Simulation summary

RbTlMgI4 (P21/m) / r²SCAN+rVV10 / rubidium 4p occupation number per atom 6.0 / rubidium 4p band centre (filled states only, valence band top at zero) -10.02 eV / thallium 6s occupation number per atom 2.0 / thallium 6s band centre (filled states only, valence band top at zero) -3.77 eV / thallium 6p occupation number per atom 0.9 / iodine 5p occupation number per atom 5.6
SrAg2Ga6 (Immm) / r2SCAN meta-GGA / Sr 4d contribution to N(EF) in states per eV per Sr atom 0.20 / Ag 4d contribution to N(EF) in states per eV per Ag atom 0.093 / Ga 4s contribution to N(EF) in states per eV per Ga atom 0.032 / Ga 4p contribution to N(EF) in states per eV per Ga atom 0.37
Ti4TaRh5 (P4/mmm) / r2SCAN meta-GGA / formation enthalpy -0.74 eV/atom
YbMg2Sb2 (P-3m1) / r²SCAN+rVV10 / formation enthalpy -0.84 eV/atom